formula; symmetry; theory; magnetic moment [Bohr magnetons per atom]
monoclinic LaY7O12; C2/c, No. 15; r²SCAN; 0.00
cubic PtSnTe; P2_13, No. 198; r2SCAN+rVV10; 0.00
rhombohedral Ba3Fe2O6; R-3, No. 148; r2SCAN+U; 0.00
orthorhombic Ag2InTe3; Imm2, No. 44; r2SCAN+rVV10; 0.00
tetragonal BaZrO3; I4/mcm, No. 140; HSE06; 0.00
monoclinic Pb2TeO5; C2/c, No. 15; r²SCAN; 0.00
monoclinic MgCr2S4; C2/m, No. 12; r²SCAN; 0.00
pyrochlore Bi2Zr2O7; -; r²SCAN; 0.00
Na2W2O7; Cmc21; r²SCAN; 0.00
C15 LaOs2; -; r2SCAN+rVV10; 0.00
triclinic Zn8Ti7OsN16; P1, No. 1; r2SCANh; 0.00
scheelite-type LuPO4; -; HSE06; 0.00